DFT results

LuBiAl2O6 (space group P4/mmm, no. 123)
functional: HSE06+BSE
refractive index at 589 nm including excitonic effects: 2.514

Ga2AlB2N5 (space group R3m, no. 160), P = 9 GPa
functional: HSE06+BSE
refractive index at 589 nm including excitonic effects: 2.288

NiPbH6 (space group R-3m), +2.4% biaxial strain in the (10-10) plane
functional: HSE06+BSE
refractive index at 589 nm including excitonic effects: 3.352

monoclinic Ba2BiTaO6
functional: HSE06+BSE
refractive index at 589 nm including excitonic effects: 2.455

thallium monofluoride (TlF) (space group Pbcm, no. 57)
functional: HSE06+BSE
refractive index at 589 nm including excitonic effects: 2.516
experimental value: refractive index 2.055 (at 589 nm)

β-YPS, P = 3 GPa
functional: HSE06+BSE
refractive index at 589 nm including excitonic effects: 1.847
experimental value: Y2Si2O7 (phase not stated) at ambient pressure: refractive index 1.731 (at 589 nm, least principal value)

magnesium aluminium oxide spinel
functional: HSE06+BSE
refractive index at 589 nm including excitonic effects: 1.809
experimental value: refractive index 1.72 (cubic spinel, ceramic)